Calculated properties

Crystal & System & Theory & Remark & Ionisation energy change ΔIE from the bare film (bulk band-edge reference, two-face average) [eV] \\
\hline
a free-standing (101) film of 8 cation layers cut from polar orthorhombic (Pca21) Hf0.5Zr0.5O2 & polar axis c, Hf and Zr in alternate planes, 1×2 cell, with 3 × (OH⁻ added on the positive face and H⁺ added on the negative face) per 74 Å² cell & r²SCAN+rVV10 & not checked against measurements; the bare film is only metastable; sensitive to the arrangement of H & -0.66 \\